Calculated properties

HSE06 run on Bi2 Te3, atomically thin sheet, two layers, turned 180°, Te over a deeper Te finished: theoretical smallest direct gap = 1.010 eV
r2SCAN+rVV10 run on Mo1 Se2, atomically thin sheet, two layers, parallel, Se over Se finished: theoretical smallest direct gap = 1.645 eV
PBE0@PBE run on Ga1 In1 Se1 Te1, atomically thin sheet, two layers, turned 180°, Se over Te finished: theoretical smallest direct gap = 1.415 eV
HSEsol run on BiSbTe3, sheet, two layers, turned 180°, Te over a deeper Te finished: theoretical smallest direct gap = 0.784 eV